Calculated properties

When a 2D sheet of CdI2 (cadmium diiodide) is calculated with r2SCAN+rVV10, the electron affinity is 3.75 eV.

When a sheet of ScInS3 is calculated with PBE, the mean distance to the closest neighbouring atom is 2.472 Å, the out-of-plane distance between the outermost atoms is 6.277 Å, the cell parameter a is 3.872 Å and the mean first-shell distance ⟨R⟩ for the S site is 2.568 Å.